Calculated properties

1. splitting of adsorbed IrCl into iridium and chlorine adatoms on the (111) face of iridium already covered with 3.9 nitrogen atoms per square nanometer, cell cross-section 1.03 nm^2: RPBE//rev-vdW-DF2 (remark: this method puts whole depositions too far uphill) ΔEr (each adsorbed species calculated separately) 1.27 eV